| Crystal | Symmetry | Functional | ΔE<sub>f</sub> [eV/atom] |
|---|---|---|---|
| monoclinic Bi<sub>3</sub>Ni<sub>2</sub>In<sub>4</sub>Ag<sub>2</sub>Sb | No. 5 | GGA-PBEsol | 0.03 |
| tetragonal GaAuCuBO<sub>4</sub> | No. 82 | r2SCAN+D4 | -1.33 |
| trigonal Sn<sub>2</sub>Rb<sub>2</sub>PSb | No. 156 | LDA | -0.33 |
| cubic PdZnCu<sub>2</sub> | No. 225 | PET-OMAD-S (machine-learned potential) | -0.18 |